First-principles data

| Formula | Symmetry | System | Method | Result |
|---|---|---|---|---|
| La6CSb2 | - | slab cut parallel to the (111) plane, thickness ≈ 12 Å, indices referred to the ordered cell, Y substituted for the outermost La | r2SCAN meta-GGA | DOS within ~0.2 eV of EF 0.971 states/eV per atom |
| orthorhombic CuNb2Si2 | Immm | - | HSE03 | DOS within ~0.2 eV of EF 0.382 states/eV per atom |
| tetragonal CoLa4Te2 | I4/mmm | (100)-oriented surface, thickness t = 12.1 Å | r2SCAN+rVV10 | DOS within ~0.2 eV of EF 1.001 states/eV per atom |
| tetragonal In2Pd4Ca | P4_2/mnm | (100)-oriented surface, thickness t = 11.7 Å | r2SCAN+rVV10 | DOS within ~0.2 eV of EF 0.382 states/eV per atom |
| CaRuCuSi2 | I-4m2 | - | DFT-LDA | DOS within ~0.2 eV of EF 0.554 states/eV per atom |
| monoclinic InZn3Ca2 | Cm | (010)-oriented surface, thickness t = 4.5 Å | GGA-PBEsol | DOS within ~0.2 eV of EF 0.727 states/eV per atom |
| cubic RhNaF6 | Fm-3m | (001)-oriented surface, thickness t = 4.2 Å | DFT-LDA | DOS within ~0.2 eV of EF 0.931 states/eV per atom; spin polarisation near the Fermi level -99.89 %; largest local spin magnetic moment μ_spin 1.111 μ_B |
| tetragonal PdRhLaSbAs | P4/nmm | - | GGA-PBEsol | DOS within ~0.2 eV of EF 0.440 states/eV per atom; Hill shear modulus 41.29 GPa; aggregate Young's modulus Y (VRH) 111.8 GPa; elastic stiffness constant C11 190.9 GPa; elastic stiffness constant C12 87.17 GPa; elastic stiffness constant C13 100.3 GPa |
| tetragonal Ir2Mg2Si | P4/mbm | (100)-oriented surface, thickness t = 12.2 Å | r2SCAN+SOC | DOS within ~0.2 eV of EF 0.402 states/eV per atom |
| tetragonal FeCuCa2O3S | P4/nmm | (100)-oriented surface, thickness t = 5.6 Å | GGA-PBEsol | DOS within ~0.2 eV of EF 0.333 states/eV per atom; spin polarisation near the Fermi level -38.62 %; largest local spin magnetic moment μ_spin 3.276 μ_B |
| tetragonal Zn2AuMg3 | P4/mmm | - | r2SCAN meta-GGA | DOS within ~0.2 eV of EF 0.267 states/eV per atom |
| trigonal Sn7In2 | P-31m | (10-11)-oriented surface, thickness t = 8.5 Å | vdW-DF-cx | DOS within ~0.2 eV of EF 0.501 states/eV per atom |
| Y3Ag2Al | P4/mmm | (110) surface, 10.1 Å film | DFT-LDA | DOS within ~0.2 eV of EF 0.974 states/eV per atom |
| tetragonal Cu2Ti3 | I4/mmm | (101)-oriented surface, thickness t = 12.0 Å | DFT-LDA | DOS within ~0.2 eV of EF 1.228 states/eV per atom |
| monoclinic Zn4Ba3Ge2 | C2/m | - | SOGGA | DOS within ~0.2 eV of EF 0.619 states/eV per atom |
| hexagonal AgAu3 | P6_3/mmc | - | WC | DOS within ~0.2 eV of EF 0.331 states/eV per atom |